According to r2SCAN, from the optical spectrum, SrCu2Sn2 (space group C2/m) has a Drude plasma energy ħω_p of 4.94 eV.
According to r2SCAN, from the optical spectrum, cubic RhYbH₃ (space group Pm3̄m, no. 221) (wavelength: 633, thickness: 10) has a Drude plasma energy ħω_p of 4.23 eV.
According to PBEsol, from the optical spectrum, orthorhombic PdNb₂ (space group Fmmm, no. 69) (wavelength: 633, thickness: 10) has a Drude plasma energy ħω_p of 6.00 eV.
According to r2SCAN+rVV10, from the optical spectrum, tetragonal TlPo₂ (space group I4/mmm, no. 139) has a Drude plasma energy ħω_p of 6.80 eV.
At the PBEsol, from the optical spectrum level, tetragonal ordered AuGa₀.₅Al₁.₅ (space group P4̄m2, no. 115) (wavelength: 633, thickness: 10) shows a Drude plasma energy ħω_p of 7.56 eV.
According to r2SCAN, from the optical spectrum, rock-salt SnSb (space group Fm-3m) has a Drude plasma energy ħω_p of 8.68 eV.
At the r2SCAN, from the optical spectrum level, monoclinic CuHf₄Si₄ (space group C2/m, no. 12) shows a Drude plasma energy ħω_p of 3.35 eV.
According to r2SCAN, from the optical spectrum, cubic Zr₄GeP₃ (space group Pm3̄m, no. 221) has a Drude plasma energy ħω_p of 5.47 eV.
According to r2SCAN, from the optical spectrum, hexagonal AlCu₄₂Ni₈Pa₁₄ (space group P6̄, no. 174) (wavelength: 633, thickness: 10) has a Drude plasma energy ħω_p of 0.96 eV.
According to r2SCAN, from the optical spectrum, cubic PtMg (space group Pm3̄m, no. 221) has a Drude plasma energy ħω_p of 7.61 eV.
At the r2SCAN, from the optical spectrum level, cubic MgLi (space group Fd3̄m, no. 227) shows a Drude plasma energy ħω_p of 5.76 eV.
According to r2SCAN, from the optical spectrum, rhombohedral HgLi₆ (space group R3̄, no. 148) has a Drude plasma energy ħω_p of 5.67 eV.
According to PBEsol, from the optical spectrum, YFe2SiC (space group Cmcm) (wavelength: 633, thickness: 10) has a Drude plasma energy ħω_p of 2.75 eV.
At the r2SCAN, from the optical spectrum level, orthorhombic TlAu₃Rb₂ (space group Pmma, no. 51) shows a Drude plasma energy ħω_p of 1.83 eV.
At the r2SCAN, from the optical spectrum level, hexagonal Ti₂Bi₂Po₂S₃ (space group P6̄m2, no. 187) (wavelength: 633, thickness: 10) shows a Drude plasma energy ħω_p of 5.72 eV.
At the r2SCAN, from the optical spectrum level, orthorhombic Nb₉Ca₃Ba₅O₂₇ (space group Cmm2, no. 35) shows a Drude plasma energy ħω_p of 3.50 eV.
At the r2SCAN+rVV10, from the optical spectrum level, tetragonal Ba₂Sb (space group I4/mmm, no. 139) shows a Drude plasma energy ħω_p of 2.07 eV.
At the PBE, from the optical spectrum level, tetragonal CaLi₂Ge₂ (space group I4/mmm, no. 139) (wavelength: 633, thickness: 10) shows a Drude plasma energy ħω_p of 4.11 eV.
According to r2SCAN, from the optical spectrum, rhombohedral Pd₂MgLi₃Si₂ (space group R3m, no. 160) has a Drude plasma energy ħω_p of 7.03 eV.
According to PBE, from the optical spectrum, rhombohedral Nb₃Hf₂ (space group R3̄m, no. 166) (wavelength: 633, thickness: 10) has a Drude plasma energy ħω_p of 5.14 eV.
At the r2SCAN+rVV10, from the optical spectrum level, LaCu4PO (space group Cmcm) (wavelength: 633, thickness: 10) shows a Drude plasma energy ħω_p of 3.70 eV.
At the r2SCAN, from the optical spectrum level, hexagonal Rh₄YB (space group P6/mmm, no. 191) shows a Drude plasma energy ħω_p of 4.43 eV.
According to r2SCAN+rVV10, from the optical spectrum, PbBiTe4 (space group P2/m) has a Drude plasma energy ħω_p of 6.04 eV.
At the PBEsol, from the optical spectrum level, tetragonal ZnSi₅P₄ (space group I4/m, no. 87) (wavelength: 532, thickness: 10) shows a Drude plasma energy ħω_p of 6.30 eV.
According to r2SCAN, from the optical spectrum, tetragonal NiV₂ (space group I4/mcm, no. 140) has a Drude plasma energy ħω_p of 3.26 eV.
At the r2SCAN+rVV10, from the optical spectrum level, tetragonal Lu₂PbO₂ (space group I4/mmm, no. 139) shows a Drude plasma energy ħω_p of 5.27 eV.
According to r2SCAN, from the optical spectrum, cubic InAuMg (space group F4̄3m, no. 216) has a Drude plasma energy ħω_p of 7.62 eV.
According to r2SCAN+rVV10, from the optical spectrum, tetragonal Bi₄PbHg₃Na₂ (space group P4/mmm, no. 123) has a Drude plasma energy ħω_p of 7.73 eV.
According to r2SCAN+rVV10, from the optical spectrum, trigonal ZrHfSiI₂ (space group P3m1, no. 156) has a Drude plasma energy ħω_p of 3.12 eV.
According to r2SCAN, from the optical spectrum, cubic Pb₃ZnBa (space group Pm3̄m, no. 221) has a Drude plasma energy ħω_p of 5.21 eV.
At the r2SCAN, from the optical spectrum level, SrZn2Ge2 (space group I4/mmm) shows a Drude plasma energy ħω_p of 3.68 eV.
According to PBEsol, from the optical spectrum, rhombohedral Au₃Cs (space group R3̄m, no. 166) (wavelength: 633, thickness: 10) has a Drude plasma energy ħω_p of 6.08 eV.